DFT results

PuBr3-type Br3Nd, isolated sheet, 1-layer-thick film | HSE03 | CBM depth below vacuum: 4.98 eV
Ca4Pd3Rh (P4/mmm), neutral vacant Pd site (Va_{Pd}) (site 1 of 3), 32-atom host supercell, chemical potentials taken from the elemental phases | SevenNet-0 (machine-learned potential) | formation enthalpy: 1.02 eV
Al2La3O9Ti (Cmmm), neutral vacant O site (Va_{O}) (site 2 of 4), 30-atom host supercell, chemical potentials taken from the elemental phases | DFT (PBEsol) | formation enthalpy: 5.85 eV
Zr3PtNiAuZn3 (P3) | r2SCAN meta-GGA | lattice parameter along the a axis: 7.137 Å | length of lattice vector c: 3.462 Å
As2BaCu4 (R-3m), S substituting for As (S_{As}), 1 out of 8 | rev-vdW-DF2 | electronic density of states near the Fermi level (within about 0.4 eV): 0.278 states/eV per atom
Pt2SnSr2 (P-1), Ca substituting for Sr (Ca_{Sr}), 1 out of 12 | HSE06 hybrid DFT | electronic density of states near the Fermi level (within about 0.4 eV): 0.388 states/eV per atom
BaIrP2Rh(100) surface (I-4m2), 5.9 Å thick film | DFT (PBEsol) | electronic density of states near the Fermi level (within about 0.2 eV): 0.550 states/eV per atom
FeGe4NiY2(010) surface (Amm2), 8.2 Å thick film | DFT (PBEsol) (remark: doubtful: the cells may differ in a second way, such as a distortion that only some of them made, so their differences needn't come from the stated change) | surface energy: 1.41 J/m2